Simulation summary

LDA run on C₄F₆ [R3̄m, #166], under 3 GPa (remark: doubtful) finished: average electron effective mass = 4.06 m₀
r²SCAN+D3(BJ) run on GeH₃Cl (chlorogermane) [Cmc2₁, #36], under 1 GPa finished: calculated minimum direct band gap = 5.246 eV